First-principles data

Al1 Cu6 Ti1 (space group Pmm2)
functional: LDA
remark: doubtful: it includes the strain energy of another functional's geometry
enthalpy of mixing ΔH_mix from the Pmmn end members TiCu3 and AlCu3: 25.22 meV atom⁻¹